Computed values

At the hybrid DFT (HSE06) level, tetragonal CaIrFeP₂ (I4̄m2, no. 119) shows a calculated Eg of 0.00 eV.

According to DFT (r2SCAN), tetragonal Mo₄CrMn₃ (P4/mmm, no. 123) (at the lattice parameters of V₄CrMn₃) has an avg. NN distance rNN of 2.479 Å and a ⟨dNN⟩ (Mo site, 8-fold coordination) of 2.482 Å.

According to DFT (PBEsol), orthorhombic Ga₃Al₂AsNP₃ (C222₁, no. 20) has a volume of 18.3 Å^3/atom.

At the PET-OMat-S (machine-learned potential) level, TaNb10 (C2/m) shows a volume of 18.3 Å^3/atom.

At the vdW-DF3-opt2 level, rhombohedral SnGe₃C₆ (R3m, no. 160) (remark: doubtful: it includes the strain energy of another functional's geometry) shows a formation energy from the elements of 0.99 eV/atom.

According to PET-OMat-S (machine-learned potential), rhombohedral GaBN₂ (R3m, no. 160) (remark: without LO-TO splitting) has a highest-frequency Γ mode without LO–TO splitting of 1153 1/cm.

According to DFT (PBEsol), tetragonal CoPt₆Sn (P4/mmm, no. 123) (ε_biax = +2% in the (001) plane) has a density of electronic states g(E) within roughly 0.2 eV on either side of the Fermi level of 1.158 states/eV per atom, a spin polarization P close to the Fermi level of -38.46 %, a largest on-site spin moment of 2.175 μB, a μ_orb of the most magnetic element of 0.054 μB, an E_strained − E_unstrained of 8.637 meV per atom and a mean biaxial stress (tension positive) of 4.393 GPa.

At the rVV10 level, triclinic C₂₂H₁₈Cl₂N₂Pd (P1̄, no. 2) (at p = 4 GPa) shows a calculated Eg of 2.28 eV.